DFT results

Calculations on an O vacancy holding one H (charge 0; as H on metal; the missing O was bonded to 1 Ga and 2 Zn; nearest metals Ga at 1.9 Å, Zn at 1.9 Å, Zn at 2.2 Å, Zn at 3.4 Å and Ga at 3.8 Å) in amorphous InGaZnO4 (a-InGaZnO4) with LAK on r²SCAN geometries (remark: not checked against measurements; a learned potential made the glass; it may ionize in a larger cell; this form is never the stable one in HSE06) yield a square root of the second central moment of the full EPR spectrum due to In, Ga and H hyperfine interactions of 151.2 mT, an overall ESR hyperfine broadening from In, Ga and H nuclei (standard deviation σ, single dominant nucleus excluded) of 20.9 mT and a spin participation number divided by the number of atoms in the cell (N ≈ 170) of 0.026.

Calculations on an O vacancy holding one H (charge 0; as H on metal; the missing O was bonded to 2 In and 2 Ga; nearest metals Ga at 1.8 Å, In at 2.0 Å, In at 2.3 Å, Ga at 2.5 Å and Ga at 3.7 Å) in a-InGaO (In:Ga = 1:2) with r2SCAN meta-GGA (remark: not checked against measurements; a learned potential made the glass; it may ionize in a larger cell; this form is never the stable one in HSE06) yield a square root of the second central moment of the full EPR spectrum due to In, Ga and H hyperfine interactions of 153.3 mT, an overall ESR hyperfine broadening from In, Ga and H nuclei (standard deviation σ, single dominant nucleus excluded) of 32.4 mT and a spin participation number divided by the number of atoms in the cell (N ≈ 180) of 0.022.